DFT results

Crystal; System; Method; Remark; ¹⁷O C_Q [MHz]
non-crystalline InGaZnO4; O atom (bonded to 1 In, 1 Ga and 2 Zn at 1.92 to 2.18 Å), pristine, quenched model 4; LAK on r²SCAN geometries; "such values missed their lab check; a learned potential made the glass; the sign means little, as η is near 1"; -1.40
amorphous oxide with a metal composition of In:Ga:Zn = 2:2:1; "O atom (bonded to 3 In and 1 Zn; to 3 In without the defect; 3.15 Å from the defect) at interstitial H (charge -1; as a hydroxyl; nearest metals Zn at 2.6 Å, In at 2.7 Å, In at 2.8 Å, In at 3.0 Å and Ga at 3.2 Å)"; LAK on r²SCAN geometries; "such values missed their lab check; a learned potential made the glass; metals trap two of the electrons, and in HSE06 such forms are almost never as stable as charge +1; includes a lasting rearrangement of the glass"; -2.64